a-Se₀.₅₂Sb₀.₃₃Sn₀.₁₅ / r2SCAN with HSE06's shift (remark: a learned potential made the glass; this method failed a lab check: Tauc gap, between like materials) / computed optical band gap Eg from the Tauc plot 0.907 eV
a-Si₀.₅₄B₀.₂₃Ca₀.₁₈Al₀.₀₅Ox / r2SCAN+rVV10 (remark: a learned potential made the glass) / average Born effective charge of Al 2.66 e / average Born effective charge of B 2.22 e / average Born effective charge of Ca 2.32 e / average Born effective charge of O -1.65 e / average Born effective charge of Si 3.14 e
amorphous Hf59Si23Y18 oxide / r2SCAN+rVV10 (remark: a learned potential made the glass) / glass-limit thermal conductivity at 300 K from Cahill's formula 0.93 W/mK / high-temperature amorphous limit of thermal conductivity (Cahill–Pohl) 1.0 W/mK / compressional wave velocity 4.94 km s⁻¹ / S-wave velocity 2.62 km s⁻¹
amorphous aluminum-nitrogen (50 at.% Al and 50 at.% N), interstitial C atom, mean across sites / hybrid DFT (HSE06) (remark: this method failed its lab check in oxides; a learned potential made the glass) / transition level (0/3−) above Ev 2.85 eV / transition level (0/3−) below Ec 0.66 eV